DFT results

## unsupported (100) thin film of brookite-phase TiO$_2$ with 6 cation layers, indexed on a 9.2 × 5.4 × 5.1 Å cell, at -2% biaxial strain, bare
r²SCAN+rVV10 results
remark: not checked against measurements
average bond length of 2-fold coordinated surface O: 1.83 Å
average Bader charge of 2-fold coordinated surface O: -1.07 e
average bond length of 3-fold coordinated surface O: 1.94 Å
average Bader charge of 3-fold coordinated surface O: -1.16 e

## gas-phase dissociative electron attachment e⁻ + BEtCl → BCl + C2H5⁻
ωB97M-V//ωB97X-D3(BJ) results
remark: not checked against measurements
thermodynamic threshold energy at 0 K: 2.78 eV

## β-Si3N4(0001) with 6.0 NH2 and 6.0 NH per nm², reaction N-H* + SiH3(NiPr2) → N-SiH3* + HNiPr2 (first ligand exchange), 1.50 nm² cell
r²SCAN+rVV10 results
transition-state interatomic distance of the H–N bond made in the reaction: 1.23 Å
transition-state interatomic distance of the Si–N bond made in the reaction: 2.08 Å
TS bond length of the N–H bond that is cleaved: 1.37 Å
TS bond length of the Si–N bond that is cleaved: 1.90 Å
lower bound on the imaginary frequency of the transition state: 1139 cm-1

## the reaction Ni(CH3N(CH3)CH2C(CH3)O)(dmap)* → Ni(dmap)* + CH3N(CH3)CH2C(CH3)O* on Si-terminated NiSi2(111), dmap: 1-dimethylamino-2-propoxide
rev-vdW-DF2 results
breaking Ni-O bond distance at the TS: 2.02 Å
magnitude of the TS imaginary frequency with the slab atoms held fixed: 76 cm-1
Bader charge on the adsorbate in the transition state (net): -1.71 e
ΔE$_{ZPE}$‡ for the forward reaction: -0.03 eV